Within DFT-HSE06, La substituting for Hf at the (100) twin boundary in monoclinic HfO₂ (charge -1, one solute atom per 1.10 nm²) (remark: not checked against measurements; no finite-size charge correction) is found to have a segregation energy from a substitutional site in bulk HfO2 (negative if bound) (most stable site) of -0.12 eV.